Calculated properties

We ran HSE06+D3(BJ) on a sheet of FeTaTe3 (P2_1/m) (2 ML) (remark: doubtful) and found that its work function Φ is 4.80 eV.
We ran SevenNet-0 (machine-learned potential) on CrMoAs2 (Pmc2_1) and found that its average volume per atom is 15.9 Å^3/atom.
We ran DFT-PBEsol on CaSn4O9 (C2) and found that its average volume per atom is 14.9 Å^3/atom.
We ran DFT-HSE06 on a Cd dopant on an Al site (site 6 of 8) in ordered AlAs0.125Sb0.875 (P3m1) (1 of 32 replaced) (remark: doubtful) and found that its calculated max. energy gap near EF is 0.699 eV, its total spin moment ms of the cell is 0.000 Bohr magnetons and its largest atomic spin magnetic moment is 0.000 Bohr magnetons.
We ran DFT-r2SCAN on BaGa (I4/mmm) and found that its cell length a is 7.468 Å and its length of lattice vector c is 9.218 Å.
When an As dopant on a Sn site in kesterite CZTSe (1 of 5 replaced) is calculated with DFT-PBEsol, the ΔE_sub is 1.36 eV.
When the (100) face of ScFe4As2 (P4_2/mnm) (d_slab = 3.5 Å) is calculated with DFT-r2SCAN, the magnetic moment per atom is 1.62 μB/atom.
When a sheet of CoO8Cl2 (R-3) (2 ML) is calculated with mBEEF, the E_vac − E_CBM is 6.35 eV.